Ba3AgPuS6 in R-3c
functional: r2SCAN+rVV10
unsigned on-site spin magnetic moment (Pu, w/ SOC): 3.17 μB

NiPt4Al in Cmmm
functional: r2SCAN meta-GGA
unsigned on-site spin magnetic moment (Ni, w/ SOC): 0.86 μB
net spin moment with SOC: 1.20 μB per formula unit

TiTa4Se8 in #194
functional: r2SCAN meta-GGA
unsigned on-site spin magnetic moment (Ti, w/ SOC): 0.80 μB
net spin moment with SOC: 0.90 μB per formula unit

Cu3Sn4O12 in #204
functional: r2SCAN meta-GGA
unsigned on-site spin magnetic moment (Cu, w/ SOC): 0.24 μB
net spin moment with SOC: 1.00 μB per formula unit

Hf6MoFe5 in #65
functional: r2SCAN meta-GGA
unsigned on-site spin magnetic moment (Hf, w/ SOC): 0.15 μB
unsigned on-site spin magnetic moment (Mo, w/ SOC): 0.19 μB
net spin moment with SOC: 1.87 μB per formula unit

YCo2Sb2 in #139
functional: r2SCAN meta-GGA
unsigned on-site spin magnetic moment (Co, w/ SOC): 0.97 μB
net spin moment with SOC: 1.74 μB per formula unit

KNaAmTaO5 in #129
functional: r2SCAN meta-GGA
unsigned on-site spin magnetic moment (Am, w/ SOC): 5.37 μB

Li7PtO6 in #146
functional: r2SCAN meta-GGA
unsigned on-site spin magnetic moment (Pt, w/ SOC): 0.15 μB
net spin moment with SOC: 0.47 μB per formula unit

Tl4MnI7 in P21/m
functional: r2SCAN+U+rVV10
unsigned on-site spin magnetic moment (Mn, w/ SOC): 4.52 μB
net spin moment with SOC: 4.97 μB per formula unit

ZrFeRuSn in #216
functional: r2SCAN meta-GGA
unsigned on-site spin magnetic moment (Fe, w/ SOC): 2.49 μB
unsigned on-site spin magnetic moment (Ru, w/ SOC): 0.23 μB

La3Co4Sn4 in #12
functional: r2SCAN meta-GGA
unsigned on-site spin magnetic moment (Co, w/ SOC): 1.70 μB

BaWF7 in P21/c
functional: r2SCAN+U
unsigned on-site spin magnetic moment (W, w/ SOC): 0.42 μB
net spin moment with SOC: 0.97 μB per formula unit

Li2PbNpCl8 in #2
functional: r2SCAN+rVV10
unsigned on-site spin magnetic moment (Np, w/ SOC): 2.71 μB
net spin moment with SOC: 2.87 μB per formula unit

Sr2NiPd4Sb3 in #115
functional: r2SCAN meta-GGA
unsigned on-site spin magnetic moment (Ni, w/ SOC): 0.92 μB

Bi4CoFe3O12 in #1
functional: r2SCAN+U
unsigned on-site spin magnetic moment (Co, w/ SOC): 2.74 μB
unsigned on-site spin magnetic moment (Fe, w/ SOC): 3.75 μB

RaGdCuO2(BO3) in #100
functional: r2SCAN+U
unsigned on-site spin magnetic moment (Gd, w/ SOC): 6.87 μB
unsigned on-site spin magnetic moment (Cu, w/ SOC): 0.59 μB

ordered Rb1.5Li0.5PaS3 in #12
functional: r2SCAN+rVV10
unsigned on-site spin magnetic moment (Pa, w/ SOC): 0.84 μB

FrNiAsO4 in R-3
functional: r2SCAN+U
unsigned on-site spin magnetic moment (Ni, w/ SOC): 1.72 μB

Zr4FePt in #97
functional: r2SCAN meta-GGA
unsigned on-site spin magnetic moment (Fe, w/ SOC): 2.55 μB
net spin moment with SOC: 2.20 μB per formula unit

LiOsWO6 in #102
functional: r2SCAN meta-GGA
unsigned on-site spin magnetic moment (Os, w/ SOC): 1.11 μB

LiPaU2S4 in #10
functional: r2SCAN meta-GGA
unsigned on-site spin magnetic moment (U, w/ SOC): 2.16 μB

TaV2Te6 in #12
functional: r2SCAN+rVV10
unsigned on-site spin magnetic moment (V, w/ SOC): 1.75 μB

CsCeHgS3 in #63
functional: r2SCAN+rVV10
unsigned on-site spin magnetic moment (Ce, w/ SOC): 0.99 μB

Pd2US4 in #88
functional: r2SCAN meta-GGA
unsigned on-site spin magnetic moment (U, w/ SOC): 1.81 μB
net spin moment with SOC: 1.87 μB per formula unit

CoIrGe in #62
functional: r2SCAN meta-GGA
unsigned on-site spin magnetic moment (Co, w/ SOC): 1.61 μB
net spin moment with SOC: 1.54 μB per formula unit

Ti2Ta2Zn in #69
functional: r2SCAN meta-GGA
unsigned on-site spin magnetic moment (Ti, w/ SOC): 0.63 μB

NaOsH2Cl8 in #12
functional: r2SCAN+rVV10
unsigned on-site spin magnetic moment (Os, w/ SOC): 1.55 μB

FeIr6Ga5 in #71
functional: r2SCAN meta-GGA
unsigned on-site spin magnetic moment (Fe, w/ SOC): 3.36 μB
net spin moment with SOC: 4.35 μB per formula unit

Tl3AmS3 in P21/m
functional: r2SCAN+rVV10
unsigned on-site spin magnetic moment (Am, w/ SOC): 5.64 μB
net spin moment with SOC: 5.84 μB per formula unit

Na2MnHfTe4 in #10
functional: r2SCAN+rVV10
unsigned on-site spin magnetic moment (Mn, w/ SOC): 4.44 μB

CrSiTe3 in #148
functional: r2SCAN+rVV10
unsigned on-site spin magnetic moment (Cr, w/ SOC): 3.21 μB
net spin moment with SOC: 3.01 μB per formula unit

UTa2OS6Cl6 in #2
functional: r2SCAN+rVV10
unsigned on-site spin magnetic moment (U, w/ SOC): 1.61 μB
net spin moment with SOC: 1.90 μB per formula unit